{"compound": "CC(O)O(ads) → CO2(ads) + C(ads) on Ir(211)", "method": "r²SCAN+rVV10//rev-vdW-DF2", "remark": "the same calculation in rev-vdW-DF2 missed its lab check", "activation energy from the adsorbed reactant [eV]": 1.13}
{"compound": "reaction SiHCH2CHCH2(a) → SiCH2CHCH2(a) + H(a) on PtSi(011), Si termination, b < a < c axis convention", "method": "optB88-vdW//rev-vdW-DF2", "remark": "the same calculation in rev-vdW-DF2 missed its lab check", "activation energy from the adsorbed reactant [eV]": 0.74}
{"compound": "the reaction SiCl2* → SiCl* + Cl* on Rh(111) precovered with 15.9 Si per nm²", "system": "1.01 nm² cell", "method": "r²SCAN+rVV10//rev-vdW-DF2", "remark": "the same calculation in rev-vdW-DF2 missed its lab check on clean surfaces' barriers; the slab's lower magnetic state isn't used", "activation energy from the adsorbed reactant [eV]": 0.35, "E_a,rev (from separately adsorbed products) [eV]": 0.35, "transition-state energy referenced to the vapor-phase reactant [eV]": -1.88, "transition-state energy relative to that on the clean surface, both referenced to the gas phase [eV]": 1.98}
{"compound": "reaction TiCpCl2* → TiCl2* + (Cp)* on Al-terminated Al3Ti(110)", "method": "rev-vdW-DF2", "remark": "this method missed its lab check; DFT didn't follow the whole path; an earlier saddle may be higher", "activation energy from the adsorbed reactant [eV]": 1.39}
{"compound": "BF3(ads) → BF2(ads) + F(ads) on the Mo(110) surface", "method": "rev-vdW-DF2", "remark": "this method missed its lab check", "activation energy from the adsorbed reactant [eV]": 0.37, "transition-state energy referenced to the vapor-phase reactant [eV]": -0.27}
{"compound": "dissociation of adsorbed Al(CH3)3 into adsorbed Al(CH3)2 and CH3 on mixed Al/Sc-terminated Al3Sc(111) precovered with 16.4 aluminum atoms per nm²", "system": "lateral cell area: 1.16 nm²", "method": "rev-vdW-DF2", "remark": "this method missed its lab check on clean surfaces' barriers; the surface itself rearranges; an adsorbed state may be short-lived; only an estimate, as no saddle converged", "activation energy from the adsorbed reactant [eV]": 0.02}
{"compound": "breakdown of CH3NC(CH3)NC already adsorbed on Al/Ni-terminated NiAl(110) into CH3CNCH3* and CN*", "method": "optB88-vdW//rev-vdW-DF2", "remark": "the same calculation in rev-vdW-DF2 missed its lab check", "activation energy from the adsorbed reactant [eV]": 0.75}
{"compound": "surface decomposition of TaCl4* to TaCl3* + Cl* on the Al termination of Al3Ta(110)", "method": "optB88-vdW//rev-vdW-DF2", "remark": "the same calculation in rev-vdW-DF2 missed its lab check; the program warned about an electronic state", "activation energy from the adsorbed reactant [eV]": 0.52}
{"compound": "the reaction CH3OH* → CH2OH* + H* on Ru(10-15)", "method": "rev-vdW-DF2", "remark": "this method missed its lab check", "activation energy from the adsorbed reactant [eV]": 0.41, "transition-state energy referenced to the vapor-phase reactant [eV]": -0.61}
{"compound": "reaction Ni(Cp)* → Ni(cyclo[CCHCHCHCH])* + H* on Ni/Si-terminated NiSi(010) (axes b < a < c)", "method": "r²SCAN+rVV10//rev-vdW-DF2", "remark": "the same calculation in rev-vdW-DF2 missed its lab check", "activation energy from the adsorbed reactant [eV]": 1.43}
{"compound": "breakdown of Al(C2H5)3 already adsorbed on Al/Rh-terminated RhAl(110) into Al(C2H5)2* and C2H5*", "method": "optB88-vdW//rev-vdW-DF2", "remark": "the same calculation in rev-vdW-DF2 missed its lab check", "activation energy from the adsorbed reactant [eV]": 0.29, "transition-state energy referenced to the vapor-phase reactant [eV]": -1.43}
{"compound": "decomposition of adsorbed SiF4 to adsorbed SiF3 and adsorbed F on the silicon-terminated (10-11) face of hexagonal MoSi2", "method": "optB88-vdW//rev-vdW-DF2", "remark": "the same calculation in rev-vdW-DF2 missed its lab check", "activation energy from the adsorbed reactant [eV]": 1.00, "transition-state energy referenced to the vapor-phase reactant [eV]": 0.70}
{"compound": "surface decomposition of CH2C(C)CH2* to CH2C(C)CH* + H* on the Al termination of RuAl(100)", "method": "rev-vdW-DF2", "remark": "this method missed its lab check", "activation energy from the adsorbed reactant [eV]": 1.87}
{"compound": "*SiH2F2 → *SiH2F + *F on C54-TiSi2(111) (Si-terminated)", "method": "RPBE//rev-vdW-DF2", "remark": "the reactant is unbound in this method, so this means little", "activation energy from the adsorbed reactant [eV]": 0.83}
{"compound": "formation of Mo(NH2)* and Br* from Mo(NH2)Br* on the Mo/N-terminated β-Mo2N(001) slab", "method": "rev-vdW-DF2", "remark": "this method missed its lab check; the program warned about an electronic state", "activation energy from the adsorbed reactant [eV]": 0.55}
{"compound": "breakdown of Ti(HI)(NH) already adsorbed on N/Ti-terminated TiN(100) into Ti(NH)* and HI*", "method": "optB88-vdW//rev-vdW-DF2", "remark": "the same calculation in rev-vdW-DF2 missed its lab check; the top lies below the separated reactants or products", "activation energy from the adsorbed reactant [eV]": 0.42}
{"compound": "Ta(NH)F2* + HF* formation from Ta(HF)(NH)F2* on the (10-11) plane of ε-TaN with a terminating N layer", "method": "rev-vdW-DF2", "remark": "this method missed its lab check; freeing the products takes more than this barrier; a reactant or product has no intact minimum", "activation energy from the adsorbed reactant [eV]": 0.15}
{"compound": "breakdown of CH2CHCH2 already adsorbed on Co/Si-terminated CoSi(100) into CH2CH* and CH2*", "method": "optB88-vdW//rev-vdW-DF2", "remark": "the same calculation in rev-vdW-DF2 missed its lab check; the barrier may be too low, as DFT didn't follow the whole path", "activation energy from the adsorbed reactant [eV]": 1.19}
{"compound": "CH3C(CH3)O(ads) → CH3CCH3(ads) + O(ads) on the W(110) surface", "method": "rev-vdW-DF2", "remark": "this method missed its lab check", "activation energy from the adsorbed reactant [eV]": 0.21, "transition-state energy referenced to the vapor-phase reactant [eV]": -1.75}
{"compound": "elementary step *HI → *H + *I on the Si-terminated (111) surface of NiSi2", "method": "RPBE//rev-vdW-DF2", "activation energy from the adsorbed reactant [eV]": 0.26, "transition-state energy referenced to the vapor-phase reactant [eV]": 0.33}
{"compound": "reaction SiFI2(a) → SiI2(a) + F(a) on IrSi(011), Si termination, b < a < c axis convention", "method": "r²SCAN+rVV10//rev-vdW-DF2", "remark": "the same calculation in rev-vdW-DF2 missed its lab check", "activation energy from the adsorbed reactant [eV]": 0.49}
{"compound": "acac ligand fragmentation (acac* → CH3C(O)CHC(CH2)O* + H*) on Cu(111)", "system": "acac: acetylacetonate", "method": "RPBE//rev-vdW-DF2", "activation energy from the adsorbed reactant [eV]": 1.55}
{"compound": "reaction Al(iPr-amd)I* → AlI* + iPr-amd* on Al-terminated θ-CuAl2(001)", "system": "iPr-amd: N,N'-diisopropylacetamidinate", "method": "r²SCAN+rVV10//rev-vdW-DF2", "remark": "the same calculation in rev-vdW-DF2 missed its lab check", "activation energy from the adsorbed reactant [eV]": 0.51}
{"compound": "cyclo[CH(SiI3)CHCHCHCH]* -> (Cp)* + SiI3* on Si-terminated NbSi2(10-12)", "method": "r²SCAN+rVV10//rev-vdW-DF2", "remark": "the same calculation in rev-vdW-DF2 missed its lab check", "activation energy from the adsorbed reactant [eV]": 1.05, "transition-state energy referenced to the vapor-phase reactant [eV]": -0.68}
{"compound": "cyclo[CH(SiH3)CHCHCHCH]* → cyclo[CH(SiH2)CHCHCHCH]* + H* on CsCl-type RuSi(110) with mixed Ru/Si termination", "method": "rev-vdW-DF2", "remark": "this method missed its lab check; it probably has a faster way to split", "activation energy from the adsorbed reactant [eV]": 0.27, "transition-state energy referenced to the vapor-phase reactant [eV]": -2.20}
{"compound": "reaction CNH* → NH* + C* on Si-terminated ZrSi2(021) (axes c < a < b)", "method": "RPBE//rev-vdW-DF2", "activation energy from the adsorbed reactant [eV]": 0.84}
{"compound": "the reaction Al(Cp)* → Al* + (Cp)* on Al-terminated γ-TiAl(110)", "method": "rev-vdW-DF2", "remark": "this method missed its lab check", "activation energy from the adsorbed reactant [eV]": 1.02, "transition-state energy referenced to the vapor-phase reactant [eV]": -1.00}
{"compound": "the reaction CH3CC* → CH2CC* + H* on Si-terminated MnP-type RhSi(011) (axes b < a < c)", "method": "optB88-vdW//rev-vdW-DF2", "remark": "the same calculation in rev-vdW-DF2 missed its lab check", "activation energy from the adsorbed reactant [eV]": 1.77}